HSE06 gives KSn2AsBr2 (11-20) (space group No. 187) (8.3 Å film) an electron affinity of 3.32 eV.
HSE06@PBE gives a two-dimensional crystal of ZnCd3Se4 (space group No. 121) (5 layers) an IP of 6.26 eV.